{"compound": "triclinic PbIn7O12", "space_group": "No. 2", "system": "pair in the far arrangement", "method": "OFR2", "remark": "doubtful: it includes the strain energy of another functional's geometry", "pair binding energy (negative = bound) [eV]": -0.169}
{"compound": "monoclinic Ru17Zr", "space_group": "No. 12", "system": "middle impurity pair", "method": "DFT (r2SCAN)", "remark": "doubtful", "pair binding energy (negative = bound) [eV]": -0.179}
{"compound": "Cd9SnSe8", "space_group": "R3m", "system": "far pair", "method": "DFT (PBEsol)", "remark": "doubtful", "pair binding energy (negative = bound) [eV]": -0.235}
{"compound": "triclinic In2Ag4B2PSe7", "space_group": "No. 1", "system": "pair in the far arrangement", "method": "PET-OMAD-S (machine-learned potential)", "pair binding energy (negative = bound) [eV]": 0.207}
{"compound": "monoclinic Cu2Ru6Ti7Ta", "space_group": "No. 12", "system": "pair in the far arrangement", "method": "r2SCAN+SOC", "remark": "doubtful: it includes the strain energy of another functional's geometry", "pair binding energy (negative = bound) [eV]": 0.136}
{"compound": "orthorhombic In5ZnAs5Sb", "space_group": "No. 42", "system": "middle impurity pair", "method": "r2SCAN+rVV10", "remark": "doubtful: the reference from which the result counts may be unsound", "pair binding energy (negative = bound) [eV]": -0.043}
{"compound": "Pd9Te16N2", "space_group": "P1", "system": "middle pair", "method": "HISS", "remark": "doubtful: it includes the strain energy of another functional's geometry", "pair binding energy (negative = bound) [eV]": -1.243}
{"compound": "orthorhombic In4Sr2O7N", "space_group": "No. 28", "system": "middle impurity pair", "method": "rev-vdW-DF2", "remark": "doubtful: it includes the strain energy of another functional's geometry", "pair binding energy (negative = bound) [eV]": -0.010}